First-principles data

K2USn2S6 [C2/m] by r2SCAN+rVV10 => ⟨q_Bader⟩(K) 0.82 e, ⟨q_Bader⟩(U) 2.15 e, ⟨q_Bader⟩(Sn) 1.15 e, ⟨q_Bader⟩(S) -1.02 e
Au2CaSi2 [I4/mmm] by DFT (r2SCAN) => ⟨q_Bader⟩(Ca) 1.44 e, ⟨q_Bader⟩(Au) -0.89 e, ⟨q_Bader⟩(Si) 0.17 e
WTaTlO6 [Ima2] by DFT (r2SCAN) => ⟨q_Bader⟩(Tl) 0.87 e, ⟨q_Bader⟩(Ta) 3.06 e, ⟨q_Bader⟩(W) 3.15 e, ⟨q_Bader⟩(O) -1.18 e
RbKNa2Br4 [P2/m] by r2SCAN+rVV10 => ⟨q_Bader⟩(Rb) 0.82 e, ⟨q_Bader⟩(K) 0.83 e, ⟨q_Bader⟩(Na) 0.88 e, ⟨q_Bader⟩(Br) -0.85 e